{"formula": "SbOCl2Br", "sg": "C2/m, monoclinic", "xc": "DFT-r2SCAN", "average ε_∞": 3.878, "isotropically averaged refractive index n(λ → ∞)": 1.969}